oxygen interstitial defect in amorphous In-Ga-Zn oxide of metal composition In:Ga:Zn = 5:1:6, at a site where it rests at charge 0 as a peroxide ion, with O bonded to Zn at 2.15 Å, In at 2.26 Å, Zn at 2.45 Å, and O bonded to Zn at 2.01 Å, In at 2.23 Å, Ga at 2.32 Å, Fermi level at the conduction band minimum, against ½O2 by HISS (remark: a learned potential made the glass; not checked against measurements, and a related check on crystals missed; one site in one model) → formation energy (charge 0) 0.64 eV, formation energy (charge -2) -0.88 eV
gas-phase dissociative ionization e⁻ + SnH2Ph → SnH2⁺ (as loosely held pieces) + Ph + 2 e⁻ by B2GP-PLYP-D3(BJ)//ωB97X-D3(BJ) (remark: not checked against measurements) → thermochemical threshold energy at 0 K 9.85 eV
the reaction Al(CH3)BrCl* → Al(CH3)Br* + Cl* on Al-terminated γ-TiAl(110) by RPBE//rev-vdW-DF2 → activation barrier from the adsorbed reactant 0.21 eV, energy of the transition state relative to the gas-phase reactant -0.76 eV
Si(100)-(2×1):F with F–Si–Si–F dimers, Cl atom (in BCl2; bonded to B; one of 2 alike) of reacted BCl3 (split into BCl2F (with F from the slab, with no bond to the surface) and Cl (on Si)), θ = 0.85 nm⁻² by HSE06 ΔSCF on r2SCAN+rVV10 geometries (remark: not checked against measurements; other products may be lower) → core-level Cl 2p3/2 binding-energy shift (relative to Cl bonded to B in gaseous BCl3) -0.77 eV
wurtzite AlN (space group P63mc), interstitial As, charge -1, no free-carrier scattering, 1e20 defects/cm³ by r2SCAN + T-matrix and Boltzmann transport (remark: this method missed its lab check on dopants that give free carriers; the defect's scattering is probably a little low; rough, as an atom is too loosely held to be harmonic) → mean phonon-defect scattering rate from the force-constant change alone (2 THz) 79 ns⁻¹, mean phonon-defect scattering rate from the force-constant change alone (3 THz) 130 ns⁻¹, mean phonon-defect scattering rate from the force-constant change alone (4 THz) 58 ns⁻¹, mean phonon-defect scattering rate from the force-constant change alone (6 THz) 210 ns⁻¹, mean phonon-defect scattering rate from the force-constant change alone (8 THz) 190 ns⁻¹, mean phonon-defect scattering rate from the force-constant change alone (12 THz) 200 ns⁻¹
a-Si3N4 with 4.3 NH2/nm² and 4.3 NH/nm², reaction N-H* + SiMe3(OMe) → N-SiMe3* + MeOH (SiMe3(OMe) = methoxytrimethylsilane), A = 1.16 nm², P = 10 Pa by transition-state theory on HSE06-D3(BJ)//r2SCAN+rVV10 (remark: r2SCAN+rVV10 missed its lab check on sticking probabilities; a higher saddle may lie on the way; its edge-sharing tetrahedra may be unusually reactive; one patch of a glass that a learned potential made; the slab has a lower form) → Arrhenius activation energy of the reaction from the adsorbed state (250 °C) 1.28 eV, log10 of the rate constant of the reaction from the adsorbed state in s⁻¹ (250 °C) -2.0, log10 of the reverse rate constant in s⁻¹ (250 °C) 2.7, log10 of the reaction probability per collision (250 °C) -13.0
gaseous CF⁻, triplet, anion of: carbon monofluoride by ωB97X-D3(BJ) → zero-point energy 0.051 eV, harmonic wavenumber 827 cm-1
gaseous Cu(S2CNMe2)2, from the crystal with space group C2/c, 4 formula units per primitive cell by r2SCAN on an unrelaxed geometry taken from a crystal → energy of the S = 3/2 state relative to the S = 1/2 state 325 kJ/mol
hydroxylated (101) face of α-cristobalite SiO2 with 4.9 OH nm⁻² present as single silanols, band of the O-H stretch of OH bonded to Si (3 modes per cell) at the reacting site before the step O-H* + HfBr4 → O-HfBr3* + HBr, in-plane cell area of 1.6 nm² by rev-vdW-DF2 (remark: such values missed their lab check in r2SCAN+rVV10) → harmonic wavenumber (intensity-weighted mean) 3622 cm-1
non-crystalline In–Ga–Zn oxide with [In]:[Ga]:[Zn] = 3:1:2, O atom (bonded to 1 In and 3 Zn at 1.91 to 2.22 Å), melt-quench model no. 6, without defects by r2SCAN with semicore states (remark: such values missed their lab check; a learned potential made the glass) → quadrupole coupling C_Q of ¹⁷O 4.31 MHz
pair of neutral Co and Ge atoms in vacuum, collision: head-on, energy: CM frame, electronic state: lowest found by scalar-relativistic MP2 (remark: not checked against measurements; far from CCSD(T), as second order isn't enough) → distance of closest approach (at 1 eV) 1.540 Å, distance of closest approach (at 3 eV) 1.488 Å, distance of closest approach (at 10 eV) 1.374 Å, distance of closest approach (at 30 eV) 1.205 Å
gaseous SnEtCl⁺, doublet, cation of: chloro(ethyl)tin by ωB97X-D3(BJ) → zero-point energy 1.758 eV
clean NiAl(110) surface, Cl atom (bonded to Ti, and to Al of the surface; one of 4 alike) of intact adsorbed TiCl4, θ = 1.08 nm⁻² by PBEsol ΔSCF on r2SCAN+rVV10 geometries (remark: its lab check passed, but had no case like this) → core-level Cl 2p3/2 binding energy (from the Fermi level, calibrated to one measured line) 198.79 eV
yttrium interstitial in hydrogenated silicon nitride glass (SiN:H), 20 at.% hydrogen, in charge state +2, EF = (E_VBM + E_CBM)/2, averaged over the most favourable site per cell by PBEsol on r2SCAN geometries (remark: not checked against measurements; the glass is a bond-switching model; charge or spin leaves the guest in some cells) → solution energy (against bulk Y) -0.19 eV, solution energy (against a free Y atom) -4.80 eV
fluorinated α-Al2O3(0001) (15.3 bridging F/nm²) with adsorbed SnCl4, molecularly adsorbed at 0.73 per nm² by rev-vdW-DF2//r2SCAN+rVV10 (remark: not checked against measurements) → adsorption energy (negative if bound) -0.30 eV
zincblende gallium monoarsenide, Ga on the As site, charge -1, spin 1/2, about C3v symmetry, nucleus: Ga with 1 Ga at 2.39 Å and 3 As at 2.46 to 2.50 Å, 2.39 Å from the atom with the most spin, mean of 3 alike by DD-PBE0 on HSE06 geometries → net spin on the atom (in its Voronoi cell) 0.022 electrons